At the r²SCAN+D4 level, P2S7 (P-1) shows a theoretical band gap of 2.07 eV.
According to DFT-r2SCAN, Zr2Sc2SrSb2S (I4/mmm) has a surface energy of the most stable facet and termination of 0.50 J m-2 and a work function of the most stable termination of the lowest-energy surface of 1.33 eV.
According to DFT-r2SCAN, AlZn7Pt48Ni7La (F-43m) (remark: the magnetic order is undecided) has a highest magnetic moment on any atom of 1.22 μ_B, a magnetization of 0.16 T and a magnitude of the spin polarisation of the Fermi-level density of states of 2 %.
At the PET-OMat, by classical dynamics level, Dy3SrSi4 (P2_1/m) (element: Si, temperature: 1200, vacancies: 2) (remark: perhaps an upper limit) shows a log₁₀ of the silicon self-diffusion coefficient (or its upper limit) from molecular dynamics with a universal machine-learning potential at 1200 K with 2% of Si sites vacant of -8.05 cm²/s.
According to DFT-r2SCAN, Co8Fe (P-31m) has a shear modulus G of 85 GPa and a Young's modulus E of 225 GPa.
According to r²SCAN+rVV10, cadmium aluminum sulfide (CdAl2S4) (R3m) has a magnetization M of 0.00 μB/atom.
At the DFT-HSE06 level, Sn7HfMg7GeF48 (R3) shows a theoretical band gap of 4.79 eV.
At the r²SCAN+rVV10 level, Ga4Au3Rb (P4/mmm) shows a magnetization M of 0.00 μB/atom.
According to DFT-HSE06, Zn5Re2N8 (I-4m2) has a cell volume per atom of 12.9 Å³/atom.
According to r²SCAN+rVV10, against HSE06's band edges, the point defect H_i in Li3TeF (Pm-3m) has a donor ionization energy of 2.07 eV, an acceptor transition level relative to the valence band maximum of 1.53 eV, a distance of the deepest charge transition level from the closer band edge of 1.53 eV and a formation energy of interstitial H⁺ with the Fermi level at the valence band maximum of 1.14 eV.
According to DFT-r2SCAN, Al3MgLiSi9O24 (R3) has a ΔEf of -2.97 eV per atom.
According to DFT-r2SCAN, KB4CN3 (Cmcm) has a ρ of 1.86 g/cc, an energy relative to competing phases of 10 meV atom⁻¹ and an E_coh of 6.30 eV per atom.